Simulation summary

formula, space group, case, theory, result
rutile-type tungsten dioxide, -, -, AM05, DOS near E_F (about ±0.4 eV) 0.269 states/eV per atom
MnRhPtAl, F-43m, on the lattice of MnCoPtAl, LDA, DOS near E_F (about ±0.2 eV) 0.503 states/eV per atom; mean Fermi velocity ⟨v_F⟩ 4.114 10⁵ m/s; spin polarization ratio near the Fermi energy -28.07 %; largest on-site spin moment 3.560 μ_B
tetragonal TiGeO4, No. 88, on the lattice of HfGeO4, DD-r²SCANH+SOC, computed minimum direct energy gap 4.226 eV
cubic AgPd6Pt, No. 225, -, EAM (force field), G_H 51.75 GPa; VRH-averaged elastic modulus E 142.0 GPa; elastic stiffness constant C11 227.0 GPa; elastic stiffness constant C12 164.8 GPa; elastic stiffness constant C44 72.81 GPa; Poisson's ratio (Hill) 0.372